Calculated properties

r²SCAN+rVV10 predicts that Mg2In2Se5 (space group P-3m1, trigonal) has an exfoliation energy of 15.9 meV/Å², an exfoliation energy of 25 meV/atom, a layer ionisation energy of 5.51 eV, a layer electron affinity of 4.13 eV and a layer thickness between outermost nuclei of 13.28 Å.
r²SCAN+rVV10 gives TlUOBr4 (space group C2/m, monoclinic) an exfoliation energy of 13.6 meV/Å², an exfoliation energy of 63 meV/atom and a layer ionisation energy of 6.96 eV.
r²SCAN+rVV10 predicts that ZrTe2 (space group P6_3mc, hexagonal) has an exfoliation energy of 19.1 meV/Å², an exfoliation energy of 88 meV/atom, a layer states at Fermi level of 0.22 per eV per atom, a layer band overlap of 0.18 eV and a layer work function of 4.97 eV.
r²SCAN+rVV10 gives Nb3SI3Br4 (space group P3m1) an exfoliation energy of 16.7 meV/Å², an exfoliation energy of 71 meV/atom, a layer step in vacuum level of 0.50 eV and a layer thickness between outermost nuclei of 3.40 Å.
r²SCAN+rVV10 gives TaTeSe (space group P2_1/m, monoclinic) an exfoliation energy of 22.4 meV/Å², an exfoliation energy of 84 meV/atom, an exfoliation energy from a better stacking of 23.5 meV/Å², a layer states at Fermi level of 0.66 per eV per atom and a layer work function of 4.58 eV.
r²SCAN+rVV10 predicts that Mg2Ga2Te2S3 (space group P-3m1) has an exfoliation energy of 16.1 meV/Å², an exfoliation energy of 24 meV/atom and a layer ionisation energy of 5.28 eV.
r²SCAN+rVV10 predicts that GaSbTe3 (space group P2_1/m, monoclinic) has an exfoliation energy of 16.3 meV/Å², an exfoliation energy of 48 meV/atom and an exfoliation energy from a better stacking of 16.8 meV/Å².
r²SCAN+rVV10 gives Ca2N (space group P-3m1, trigonal) an exfoliation energy of 76.2 meV/Å², an exfoliation energy of 282 meV/atom, an exfoliation energy from a better stacking of 77.1 meV/Å², a layer states at Fermi level of 0.49 per eV per atom and a layer work function of 3.77 eV.
r²SCAN+U+rVV10 gives MnInBr2Cl (space group P2_1/m, monoclinic) an exfoliation energy of 13.3 meV/Å², an exfoliation energy of 56 meV/atom, a layer ionisation energy of 6.32 eV and a layer electron affinity of 3.12 eV.
r²SCAN+rVV10 gives TiBi (space group P4/nmm, tetragonal) an exfoliation energy of 28.1 meV/Å², an exfoliation energy of 87 meV/atom, a layer states at Fermi level of 0.65 per eV per atom, a layer work function of 4.43 eV and a layer thickness between outermost nuclei of 4.51 Å.
r²SCAN+rVV10 gives Cu2NbSe4 (space group P-42m, tetragonal) an exfoliation energy of 19.4 meV/Å², an exfoliation energy of 90 meV/atom, a layer states at Fermi level of 0.43 per eV per atom and a layer work function of 5.76 eV.
r²SCAN+rVV10 gives RbH2SBr (space group Pmma, orthorhombic) an exfoliation energy of 17.9 meV/Å², an exfoliation energy of 83 meV/atom, a layer ionisation energy of 5.40 eV, a layer electron affinity of 0.95 eV and a layer thickness between outermost nuclei of 7.14 Å.
r²SCAN+rVV10 predicts that Li3(TeO3)(OH) (space group P21/m) has an exfoliation energy of 20.0 meV/Å², an exfoliation energy of 38 meV/atom and a layer ionisation energy of 5.51 eV.
r²SCAN+rVV10 predicts that Ni2AsTe2 (space group P63/mmc) has an exfoliation energy of 25.3 meV/Å², an exfoliation energy of 61 meV/atom, an exfoliation energy from a better stacking of 25.9 meV/Å², a layer states at Fermi level of 0.50 per eV per atom and a layer work function of 4.63 eV.
r²SCAN+rVV10 gives NaUCl6 (space group C2/m) an exfoliation energy of 10.9 meV/Å², an exfoliation energy of 57 meV/atom and a layer ionisation energy of 7.30 eV.
r²SCAN+rVV10 predicts that EuYbI4 (space group P2/m, monoclinic) has an exfoliation energy of 11.0 meV/Å², an exfoliation energy of 65 meV/atom and a layer ionisation energy of 3.74 eV.